aqueous [Ta(C3H7NO2)(OH)5], octahedral, singlet, ligand bound by 1 carboxyl O, protonated at amine N; ligand, in any protonation state: β-alaninate by ωB97M-V/SMD//B3LYP-D4 with no outer waters → Wiberg index of the tantalum–carboxyl oxygen bond 0.41, lowest Ta–OH Wiberg bond index 0.64, largest Ta–O(hydroxo) Wiberg bond index 0.86
aqueous [TaO(C6H4NO2)(OH)2(H2O)], distorted octahedral, singlet, ligand bound by 1 carboxyl O and 1 ring N; ligand, in any protonation state: picolinate by ωB97M-V/SMD//B3LYP-D4 with no outer waters → Wiberg index of the tantalum–carboxyl oxygen bond 0.50, Ta–N(ring) Wiberg bond index 0.35, Wiberg bond index between tantalum and the oxo oxygen 1.74, bond order between tantalum and coordinated OH⁻ from Wiberg analysis 0.86, Wiberg index of the tantalum–water bond 0.20
[Ta(C2H3O2)(OH)5]⁻ dissolved in water, octahedral, singlet, ligand bound by 1 carboxyl O; ligand, in any protonation state: acetate by ωB97M-V/SMD//B3LYP-D4 with no outer waters → Wiberg index of the tantalum–carboxyl oxygen bond 0.40, lowest Ta–OH Wiberg bond index 0.75, largest Ta–O(hydroxo) Wiberg bond index 0.90